- TaMo5HTe8 (P31), (10-11) surface, slab: large: RPBE RPBE-calculated carbon adsorption energy ΔE_C* 3.12 eV, RPBE-calculated oxygen adsorption energy ΔE_O* -0.63 eV, ΔE_C* − ΔE_O* (RPBE) 3.75 eV
- (111)-oriented cubic Li2RhAs surface (#216): RPBE RPBE-calculated carbon adsorption energy ΔE_C* 3.30 eV
- (10-11)-oriented rhombohedral LiIrPt3Zn3 surface (#166): RPBE RPBE-calculated carbon adsorption energy ΔE_C* 2.08 eV
- (0001)-oriented hexagonal Er3Ni13B2 surface (#191): RPBE RPBE-calculated carbon adsorption energy ΔE_C* 2.03 eV
- (110)-oriented cubic Pd16Se7 surface (#217): RPBE RPBE-calculated carbon adsorption energy ΔE_C* 2.70 eV
- (101)-oriented orthorhombic PrNiGa surface (#62): RPBE RPBE-calculated carbon adsorption energy ΔE_C* 2.21 eV, E_ads of CH3 (RPBE) 0.55 eV, E_ads(C) − E_ads(CH3) (RPBE) 1.66 eV
- LaIrIn (P-62m), (11-21) surface: RPBE RPBE-calculated carbon adsorption energy ΔE_C* 2.68 eV
- CoNiSi (Pnma), (013) surface: RPBE RPBE-calculated carbon adsorption energy ΔE_C* 2.27 eV, RPBE-calculated oxygen adsorption energy ΔE_O* -0.16 eV, ΔE_C* − ΔE_O* (RPBE) 2.43 eV
- (111)-oriented cubic Sc2Pd6Be surface (#225): RPBE RPBE-calculated carbon adsorption energy ΔE_C* 3.71 eV, E_ads of CH3 (RPBE) 0.93 eV, E_ads(C) − E_ads(CH3) (RPBE) 2.78 eV
- Rh3GaAs2 (Pnma), (031) surface: RPBE RPBE-calculated carbon adsorption energy ΔE_C* 2.94 eV
- (211)-oriented tetragonal Ni2B surface (#140): RPBE RPBE-calculated carbon adsorption energy ΔE_C* 2.30 eV
- (110)-oriented cubic Pd27Te5 surface (#216): RPBE RPBE-calculated carbon adsorption energy ΔE_C* 1.42 eV
- UCu5 (F-43m), (111) surface: RPBE RPBE-calculated carbon adsorption energy ΔE_C* 1.99 eV
- (11-21)-oriented hexagonal PrPdTl surface (#189): RPBE RPBE-calculated carbon adsorption energy ΔE_C* 3.24 eV, E_ads of CH3 (RPBE) 0.76 eV, E_ads(C) − E_ads(CH3) (RPBE) 2.49 eV
- (104)-oriented tetragonal Pt4BeZn3 surface (#123), slab: large: RPBE RPBE-calculated carbon adsorption energy ΔE_C* 3.08 eV, RPBE-calculated oxygen adsorption energy ΔE_O* -0.17 eV, ΔE_C* − ΔE_O* (RPBE) 3.25 eV
- (11-21)-oriented hexagonal NdIrIn surface (#189): RPBE RPBE-calculated carbon adsorption energy ΔE_C* 2.47 eV